Computed values

When a neutral gallium vacancy in Al4Ga3P7 [R3] (vs. pure elements, 28 atoms/cell) is calculated with DFT-LDA (remark: doubtful: it includes the strain energy of another functional's geometry), the defect formation energy is 4.97 eV.
When a neutral O vacancy (next to 3 Cd and 1 Sn) in CdSnO2 [P1] (24-atom cell, from the pure elements) is calculated with LAK (remark: doubtful: it includes the strain energy of another functional's geometry), the defect formation energy is 3.85 eV.